DFT results

Task: estimate the HSE result for Sc on Ti's site in anatase TiO2 (I41/amd).
Answer: r_min(Sc–O), charge state q = +3 1.92 Å, off-center distance of the Sc dopant, charge state +3 0.17 Å, r_min(Sc–O), charge state q = +2 1.93 Å, off-center distance of the Sc dopant, charge state +2 0.27 Å, r_min(Sc–O), charge state q = -1 2.04 Å and off-center distance of the Sc dopant, charge state -1 0.00 Å

Task: estimate the ωB97X-D3(BJ) result for the gas-phase oxidative addition Ir(C2H4)(acac) + H2O → IrH(C2H4)(acac)(OH) (acac: acetylacetonate).
Answer: interatomic distance of the former O–H bond in the product 2.93 Å, O–H Mayer bond order in the product (broken bond) 0.02, distance between the newly bonded Ir and O atoms in the product 1.94 Å, Mayer bond order of the new Ir-O bond in the product 0.94, distance between the newly bonded Ir and H atoms in the product 1.53 Å and Mayer bond order of the new Ir-H bond in the product 0.96

Task: estimate the PBE0-D3(BJ) result for the gas-phase reaction Zn(OEt)2 + HF → ZnF(OEt) + EtOH (remark: not checked against measurements).
Answer: ΔrH(298 K) -31.2 kJ/mol and entropy change of the reaction at 298 K and 1 bar 31 J/(mol K)

Q: What does scalar-relativistic r2SCAN give for a free pair of neutral beryllium and ruthenium atoms (lowest electronic state found, head-on collision, by centre-of-mass energy) (remark: not checked against measurements)?
A: The distance of closest approach r0 at E = 1 eV is 1.466 Å, the distance of closest approach r0 at E = 3 eV is 1.377 Å, the distance of closest approach r0 at E = 10 eV is 1.196 Å, the distance of closest approach r0 at E = 30 eV is 0.986 Å, the distance of closest approach r0 at E = 100 eV is 0.751 Å and the distance of closest approach r0 at E = 300 eV is 0.542 Å.

Q: What does harmonic transition-state theory on r2SCAN+rVV10//rev-vdW-DF2 give for AlH3Cl* → AlH2Cl* + H* on Al/Ir-terminated IrAl(110) (remark: the same calculation in rev-vdW-DF2 missed its lab check on barriers; a bond is so stretched that an adsorbate may be little more than its pieces; the barrier may be too low, as DFT didn't follow the whole path)?
A: The log10 of the forward rate coefficient in s⁻¹ at 200 °C is 11.6, the log10 of the forward rate coefficient in s⁻¹ at 300 °C is 11.9, the log10 of the forward rate coefficient in s⁻¹ at 400 °C is 12.1 and the log10 of the reverse rate constant in s⁻¹ at 300 °C, per site at unit coverages is 4.0.

Task: estimate the optB88-vdW//rev-vdW-DF2 result for CH3N(CH2)NH2 on Rh(111) (remark: the same calculation in rev-vdW-DF2 missed its lab check).
Answer: reaction energy to form it from the gases CH4, NH3 and H2 1.94 eV

Q: What does DD-PBE0 on HSE06 geometries give for a Cu dopant on a Hf site in ordered Hf0.5Zr0.5O2 (Pc, #7) (polar orthorhombic phase, Hf and Zr in alternate (001) planes, charge +1, spin 2, about C1 symmetry, nucleus: Cu with 6 O at 1.94 to 2.22 Å, part of the defect and with the most spin) (remark: transition-metal guests' couplings missed their lab check; this charge is never the stable one; a lower, rearranged state exists; much of the isotropic part may be the PAW potential's error; the orbital term is left out, and may be large)?
A: The Fermi contact contribution to the ⁶³Cu hyperfine coupling is -160 MHz.

Task: estimate the PBEsol on HSE06 geometries result for an O interstitial in β-Si3N4 (P63/m, #176) (charge +1, spin 1/2, about C1 symmetry, nucleus: O with 1 N at 1.30 Å and 1 Si at 1.66 Å, part of the defect, 1.3 Å from the atom with the most spin).
Answer: a_iso(¹⁷O) -43.9 MHz, uniaxial hyperfine constant b of the oxygen-17 nucleus (A∥ = a + 2b) -36.2 MHz, CQ(¹⁷O) -11.1 MHz and spin density integrated over the atom's Voronoi cell 0.205 electrons

Task: estimate the scalar-relativistic r2SCAN result for a free pair of neutral helium and iodine atoms (lowest electronic state found, classical scattering by the repulsive part of the potential, He striking I at rest, by laboratory energy) (remark: not checked against measurements).
Answer: nuclear stopping cross section at 103 eV 11.7 eV Å², nuclear stopping cross section at 309 eV 17.6 eV Å², nuclear stopping cross section at 1032 eV 23.1 eV Å² and nuclear stopping cross section at 3095 eV 25.8 eV Å²

Task: estimate the ωB97M-V//ωB97X-D3(BJ) result for the gas-phase reaction Hf(MeCp)2(CH3)2 + Si(NH2)4 → Hf(MeCp)2(CH3)(NH2) + Si(CH3)(NH2)3 (second reactant: a molecular model of an amino group; surface modeled: silicon nitride) (remark: not checked against measurements; another of the model's groups binds in the highest saddle, which may lie too low; part of the path wasn't followed, so the barrier may be higher).
Answer: ΔH‡ (298 K, singlet path, vs. separated reactants) 84.7 kJ/mol

Task: estimate the r2SCAN-D4//ωB97X-D3(BJ) result for F atom loss from gaseous WH2F2 to form WH2F (remark: not checked against measurements; a ground state's spin is unsure).
Answer: 0 K bond dissociation energy 5.88 eV

Task: estimate the r²SCAN result for an O atom (bonded to 2 In and 2 Zn; 3.76 Å from the defect) at an O vacancy holding two H (charge +2; as one H on metal and a hydroxyl; the missing O was bonded to 1 In, 1 Ga and 2 Zn; nearest metals In at 2.0 Å, Zn at 2.2 Å, Zn at 2.4 Å, Ga at 2.6 Å and Zn at 3.5 Å) in amorphous In-Ga-Zn-O (In:Ga:Zn = 1:1:2) (remark: such values missed their lab check; a learned potential made the glass; includes a lasting rearrangement of the glass).
Answer: ¹⁷O QCC (C_Q) 1.93 MHz and quadrupole asymmetry parameter η 0.89

Q: What does RPBE on r2SCAN+rVV10 geometries give for 1T-HfSe2 monolayer, free-standing, with one top-side Se point vacancy and one Rh atom (remark: not checked against measurements; may not be converged; leaving the opening costs more)?
A: The out-of-plane diffusion barrier across the sheet from the top side, from the landing site is 1.15 eV and the activation energy for passing through the sheet from below, starting from the landing site is 0.97 eV.

Q: What does PBEsol ΔSCF on r2SCAN+rVV10 geometries give for a C atom (bonded to H and 2 C, and to W of the surface; C-C 1.44 to 1.46 Å, C-surface W 2.51 Å) of intact adsorbed pyridine on clean (110) surface of tungsten (coverage 0.88 per nm²) (remark: not checked against measurements)?
A: The core-level C 1s binding-energy shift (relative to C bonded to H and 2 C in gaseous pyridine, 1.39 and 1.39 Å from its heavy neighbours, after adding the adsorbate-free surface's work function) is -1.51 eV.

Q: What does r2SCAN-D4//ωB97X-D3(BJ) give for the gas-phase dissociation TMDSO → CH3SiHOSiH(CH3)2 + CH3 (parent molecule: 1,1,3,3-tetramethyldisiloxane) (remark: not checked against measurements)?
A: The 0 K bond dissociation energy is 3.65 eV.

Q: What does LDA give for wurtzite Al0.67Sc0.33N with Ga on 8.33% of the cation sites (stress-free, one quasi-random Al28Sc16Ga4N48 cell, single domain) (remark: the same calculation in r2SCAN+rVV10 missed its lab check)?
A: The piezoelectric strain coefficient d33 is 30.0 pm/V, the piezoelectric strain coefficient d31 is -10.7 pm/V, the piezoelectric strain coefficient d15 is -2.7 pm/V and the d33,f with in-plane substrate clamping, along c is 14.38 pm/V.

Q: What does r²SCAN give for a W dopant on an Al site in Ta2AlC (P63/mmc, #194) (remark: not checked against measurements)?
A: The dissolution energy of W with elemental bulk W and Al as reference states is 1.49 eV.

Q: What does rev-vdW-DF2 give for the reaction C6H6* → cyclo[CCHCHCHCHCH]* + H* on Si-terminated tetragonal MoSi2(112) (remark: not checked against measurements)?
A: The reaction energy at infinite separation of the adsorbed species is -0.31 eV.

Q: What does HSE give for Ba2N (R-3m, #166) (r2SCAN structure) (remark: without dispersion, so weakly bound layers or chains may lie too far apart)?
A: The ballistic conductance per unit area across the (0001) plane is 0.0387 ×10¹⁵ S/m², the ballistic conductance per unit area across the (10-10) plane is 0.215 ×10¹⁵ S/m², the ballistic conductance per unit area across the (11-20) plane is 0.223 ×10¹⁵ S/m² and the ballistic conductance per unit area across the (10-11) plane is 0.213 ×10¹⁵ S/m².

Task: estimate the rev-vdW-DF2 result for Ru(EtCp)2 adsorbed on bare Ti(0001) (coverage 0.84 per nm², intact) (remark: the same calculation in r2SCAN+rVV10 missed its lab check; the program warned about an electronic state; partly dissociated, with a bond stretched by over 18%; at best metastable, as a reacted form is lower in r2SCAN+rVV10).
Answer: ΔE_ads (negative means binding) -4.26 eV

Task: estimate the transition-state theory on HSE06-D3(BJ)//r2SCAN+rVV10 result for the reaction O-H* + HfCp(NMe2)3 → O-Hf(C5H5)(NMe2)2* + HNMe2 (HfCp(NMe2)3 = (cyclopentadienyl)tris(dimethylamido)hafnium) at a full inhibitor layer of benzenethiol (bound by PhSH + OH* → C6H5S* + H2O; 4.2 per nm²) on amorphous HfO2 with 6.7 OH per nm² (1.19 nm² cell, gas at 10 Pa) (remark: not checked against measurements; a higher saddle may lie on the way; a surface atom is drawn up, over an unknown barrier; an unconfirmed saddle; one patch of a glass that a learned potential made; with estimated vibrations).
Answer: activation energy of the reaction from the adsorbed state, from the local Arrhenius slope at 250 °C 3.33 eV, log10 of the first-order rate constant for reaction of the adsorbed species, in s⁻¹, at 250 °C -24.0 and log10 of the reactive sticking coefficient at 250 °C -35.7

Q: What does rev-vdW-DF2 give for Ti(CH3CH(CH2)CH3)Br3* on Al-terminated Al3Ti(110) (remark: this method missed its lab check)?
A: The energy of formation from Ti(s), HBr(g), CH4(g) and H2(g) is -3.35 eV.

Q: What does DD-r2SCAN give for a vanadium dopant on a Si site in 4H-SiC (on the quasi-cubic site of Si, net spin 1 μB at charge 0 and 2 μB at charge -1) (remark: such values missed their lab check)?
A: The vertical emission energy for radiative capture of an electron by the defect in charge state 0 is 1.08 eV, the vertical optical ionization energy, electron to the conduction band, initial charge state -1 is 1.85 eV, the vertical emission energy for radiative hole capture at charge state -1 is 1.65 eV and the vertical excitation energy from the VBM to the defect level, initial charge state 0 is 2.42 eV.

Q: What does harmonic transition-state theory on RPBE//rev-vdW-DF2 give for the reaction CH3CH2CH2CH* → CH3CH2CH2C* + H* on N/Ti-terminated TiN(100)?
A: The log10 of the forward rate coefficient in s⁻¹ at 200 °C is 2.4, the log10 of the forward rate coefficient in s⁻¹ at 300 °C is 4.3, the log10 of the forward rate coefficient in s⁻¹ at 400 °C is 5.6 and the log10 of the reverse rate constant in s⁻¹ at 300 °C, per site at unit coverages is 9.3.

Task: estimate the HISS result for Si on Ga's site next to a vacancy of O in InGaZnO4 (P2/m) (with its cations ordered, on the O site with 1 Ga + 3 In neighbours at a mean 2.15 Å, net spin 0 μB at charge +3 and 1 μB at charge +2) (remark: one charge is never the lowest (negative U); the pair isn't bound at some charges; such barriers missed their lab check, and real ones can be far lower).
Answer: height of the crossing point above the initial-state minimum in the configuration coordinate diagram, hole capture at q = +2 1.89 eV

Task: estimate the ωB97M-V/SMD//B3LYP-D4 with no outer waters result for the uncharged aqueous species [GeF2(OH)2(H2O)2] (octahedral, singlet).
Answer: HOMO energy -11.369 eV, LUMO eigenvalue (state may have diffuse character) 0.485 eV, continuum solvation energy -153.7 kJ/mol and molecular dipole moment 11.53 D

Task: estimate the DD-RSH-CAM result for a Mg dopant on an As site in monoclinic As2Se3 (P21/c, #14) (on the 4e site with 3 Se neighbours at a mean 2.42 Å) (remark: a charge may not be stable; this method missed its lab check).
Answer: transition level (+1/+3) above Ev 0.20 eV and transition level (+1/+3) below Ec 1.98 eV

Task: estimate the r2SCAN+rVV10 result for the reaction 1/2 Br2(g) → Br(surface) on initially bare Cu(111), after adsorbing 4.6 Br per nm² (0.66 nm² cell) (remark: this method missed its lab check).
Answer: average ΔE of reaction over the coverage range from zero to the present coverage -2.21 eV and avg. reaction energy, initial coverage 1.5 nm⁻², final coverage as stated -2.23 eV

Q: What does scalar-relativistic r2SCAN give for a free pair of neutral phosphorus and cesium atoms (lowest electronic state found, the interaction energy over the bare nuclei's repulsion) (remark: not checked against measurements)?
A: The V(r)/[Z₁Z₂e²/(4πε₀r)] at a separation of 2 Å is 0.000395, the V(r)/[Z₁Z₂e²/(4πε₀r)] at a separation of 2.2 Å is 0.000136, the V(r)/[Z₁Z₂e²/(4πε₀r)] at a separation of 2.4 Å is -1.72e-05 and the V(r)/[Z₁Z₂e²/(4πε₀r)] at a separation of 2.6 Å is -0.000189.

Task: estimate the CCSD(T)//ωB97X-D3(BJ) result for the gas-phase dissociation LiCp → Li + Cp (remark: not checked against measurements).
Answer: 0 K bond dissociation energy 3.69 eV

Q: What does PBE0-D3(BJ)//ωB97X-D3(BJ) give for Sn(OH)3 → Sn(OH)2 + OH (gas phase) (remark: not checked against measurements)?
A: The 0 K bond dissociation energy is 1.77 eV.

Q: What does rev-vdW-DF2 give for SiH2 on bare CoSi2(111) terminated by a Si-Co-Si trilayer (coverage 0.91 per nm², intact)?
A: The min. d(Si–Co), adsorbate Si to surface Co is 2.27 Å.